DFT results

Calculations on a (111)-oriented surface of CuSn2 (Fm-3m, #225) (11.1 Å film) with DFT (LDA) (remark: doubtful) yield an average DOS within approximately ±0.2 eV of the Fermi level of 0.492 states/eV per atom.

Calculations on neutral antisite Mo on the Ta sublattice (Mo_Ta) in Ta2MoRh9 (P4/mmm, #123) (48-atom cell) with HSE03 yield an average DOS within approximately ±0.4 eV of the Fermi level of 0.501 states/eV per atom.

With vdW-DF-cx, we obtain for WAs2 (C2/m) an average DOS within approximately ±0.4 eV of the Fermi level of 0.406 states/eV per atom.

With MACE-MPA-0 (machine-learned potential), we obtain for Co3Pd (P63/mmc, #194) a heat of formation of 0.1 eV/atom.

Calculations on neutral antisite Zn on the Sc sublattice (Zn_Sc) in ScZrZn2 (Fm-3m, #225) (32-atom cell) with HSE12s yield an average DOS within approximately ±0.4 eV of the Fermi level of 0.591 states/eV per atom.

With rMS-RPBEl, we obtain for a neutral Pt monovacancy (V_Pt) (next to 2 Ir and 10 Pt) in IrPt7 (Fm-3m, #225) (32-atom cell) an average DOS within approximately ±0.4 eV of the Fermi level of 1.409 states/eV per atom.

Calculations on ordered Ba0.5Sr0.5HBr2 (Pm, #6) with DFT-PBEsol yield a heat of formation of -1.7 eV/atom.

With DFT-r2SCAN, we obtain for a (010)-oriented surface of Nb3WMo2 (Cm, #8) (6.4 Å film) a calculated E_gap of 0.0 eV.

Calculations on a (100)-oriented surface of BaZnO2 (Pna21, #33) (12.6 Å film) with MS0 yield a calculated lowest direct band-gap energy E_dir of 2.031 eV.

With r2SCAN+SOC, we obtain for Cu substituting for Zn (6-fold site) in Ca3PtZn8 (R-3m) (1 in 32) (remark: doubtful: it includes the strain energy of another functional's geometry) a ΔE_sub of 0.2 eV.

With DFT-r2SCAN, we obtain for Si at the P position (Si_P) (next to 4 Al) in In3Al3P2As4 (P3m1, #156) (1 in 6) an a-axis lattice constant of 4.113 Å, a cell length c of 20.35 Å, an average nearest-neighbor distance at the 4-coordinate dopant site of 2.465 Å and a relative change in volume per atom of 0.582 %.

Calculations on Ge at the Sn position (Ge_Sn) in Ca2SnO4 (Pbam, #55) (1 in 8) with DFT-HSE06 yield a calculated max. energy gap near E_F of 4.514 eV and a calculated HOMO-LUMO gap of 4.514 eV. Experimentally, undoped Ca2SnO4 (Pbam) has a band gap of 5.05 eV.

With DFT-r2SCAN, we obtain for ordered CsMgZn3As1.5P1.5 (C2, #5) an orientationally averaged effective hole mass (harmonic average) of 0.394 m0 and a mixing energy relative to CsMgZn3As3 and CsMgZn3P3 in the Pmm2 structure of 2.526 meV per atom.

Calculations on a (11-20)-oriented surface of BaPdZnAl (R3m, #160) (8.7 Å film) with r2SCAN+SOC yield a calculated E_gap of 0.0 eV.

With DFT-PBEsol, we obtain for a (110)-oriented surface of Au2AgAl (P4/mmm, #123) (4.4 Å film) a calculated E_gap of 0.0 eV.

With EAM (force field), we obtain for a (11-20)-oriented surface of FeCoPtNi (R3m, #160) (7.8 Å film) a surface formation energy of 2.4 J/m^2.